DFT (PBEsol) predicts that uranium dialuminide (space group Fd-3m, cubic) (+2.4% strain applied along the [001] axis) has a density of 8.632 g/cm³, a mean distance to the nearest neighbour of 2.841 Å, a shortest distance from Al to its first shell of neighbours of 2.684 Å, a longest distance from Al to its first shell of neighbours of 2.721 Å and a mean transverse strain of -0.283 %. Experimentally, unstrained UAl2 (Fd-3m) has a density of 8.1 g/cm³ (293 K). DFT (PBEsol) predicts that TaCs3SeTe3 (space group R3m, rhombohedral) has a density of 4.819 g/cm³, a mean distance to the nearest neighbour of 2.867 Å, a lattice constant a of 12.88 Å, a lattice constant c of 7.489 Å and a mean distance from the Cs site to its 5 nearest neighbours of 3.737 Å. DFT (PBEsol) predicts that GaInAg2Se4 (space group I-4, tetragonal) has a density of 5.547 g/cm³, a mean distance to the nearest neighbour of 2.470 Å, a lattice constant a of 5.730 Å, a lattice constant c of 13.06 Å and a mean distance from the Ag site to its 3 nearest neighbours of 2.549 Å. DFT (r2SCAN) gives Mo6AlNb (space group P4/mmm, tetragonal) a density of 9.128 g/cm³, a mean distance to the nearest neighbour of 2.731 Å, a lattice constant a of 4.461 Å, a lattice constant c of 6.357 Å and a mean distance from the Al site to its 8 nearest neighbours of 2.754 Å. DFT (r2SCAN) gives 4H-silicon carbide (P63mc starting geometry (form 2)) a density of 3.222 g/cm³, a mean distance to the nearest neighbour of 1.884 Å, a lattice constant a of 3.078 Å, a lattice constant c of 10.08 Å and a shortest distance from Si to another atom of 1.883 Å. Experimentally, SiC (P63mc) has a density of 3.208 g/cm³ (4H, 288 K) and a = 3.08 Å (4H, may contain about 1 at% Al, X-ray diffraction). HSE06+D3 predicts that C20F14N4 (space group P-1, triclinic) (at 3 gigapascals) has a density of 2.276 g/cm³, a mean distance to the nearest neighbour of 1.333 Å and a mean distance from the F site to its first shell of neighbours of 1.324 Å. hybrid DFT (HSE06) predicts that stannic oxide (space group P6222, hexagonal) has a density of 3.667 g/cm³, a mean distance to the nearest neighbour of 1.918 Å, a lattice constant a of 5.995 Å, a lattice constant c of 6.578 Å and a mean distance from the Sn site to its 4 nearest neighbours of 1.918 Å. In the lab, SnO2 (tetragonal, P42/mnm) shows a density of 6950 kg/m³ (293 K). hybrid DFT (HSE06) gives AlBiCu2Se4 (space group I-42m, tetragonal) a density of 5.669 g/cm³, a mean distance to the nearest neighbour of 2.472 Å, a lattice constant a of 5.936 Å, a lattice constant c of 11.29 Å and a mean distance from the Al site to its 4 nearest neighbours of 2.403 Å. HSE06+D3 predicts that Ga2TeSe (space group P-6m2, hexagonal) has a density of 5.135 g/cm³, a mean distance to the nearest neighbour of 2.507 Å, a lattice constant a of 3.923 Å and a lattice constant c of 33.58 Å. hybrid DFT (HSE06) predicts that SrPbSTe (space group R3m, rhombohedral) has a density of 5.981 g/cm³, a mean distance to the nearest neighbour of 3.072 Å, a lattice constant a of 4.456 Å, a lattice constant c of 22.02 Å and a mean distance from the Pb site to its 6 nearest neighbours of 3.158 Å. DFT (PBEsol) predicts that Mn4PtFe3 (space group Pmmm, orthorhombic) has a density of 11.19 g/cm³, a mean distance to the nearest neighbour of 2.370 Å, a lattice constant a of 2.509 Å, a lattice constant b of 4.988 Å, a lattice constant c of 6.907 Å and a mean distance from the Mn site to its 12 nearest neighbours of 2.483 Å. DFT (PBEsol) gives Cu2PbSeS2 (space group Cc) a density of 6.111 g/cm³, a mean distance to the nearest neighbour of 2.329 Å, a lattice constant a of 6.843 Å, a lattice constant b of 11.84 Å, a lattice constant c of 6.811 Å and a β of the conventional cell of 109.9 °. hybrid DFT (HSE06) predicts that BaGa2Al2O7 (space group R32) has a density of 3.368 g/cm³, a mean distance to the nearest neighbour of 1.796 Å, a lattice constant a of 5.509 Å, a lattice constant c of 24.92 Å and a mean distance from the Al site to its 3 nearest neighbours of 1.690 Å. DFT (r2SCAN) predicts that GaIn5N5As (space group P3m1, trigonal) has a density of 6.561 g/cm³, a mean distance to the nearest neighbour of 2.149 Å, a lattice constant a of 3.564 Å, a lattice constant c of 18.15 Å and a mean distance from the N site to its 4 nearest neighbours of 2.154 Å. DFT (r2SCAN) predicts that La2LiAuIn4 (space group Amm2) has a density of 7.805 g/cm³, a mean distance to the nearest neighbour of 3.006 Å, a lattice constant a of 7.348 Å, a lattice constant b of 4.868 Å, a lattice constant c of 11.19 Å and a mean distance from the La site to its 13 nearest neighbours of 3.477 Å. hybrid DFT (HSE06) gives Mn2HgMgTe4 (space group R3m, rhombohedral) (remark: not the ground state) a density of 5.200 g/cm³, a mean distance to the nearest neighbour of 2.789 Å, a lattice constant a of 4.580 Å, a lattice constant c of 44.56 Å and a mean distance from the Mn site to its 4 nearest neighbours of 2.783 Å.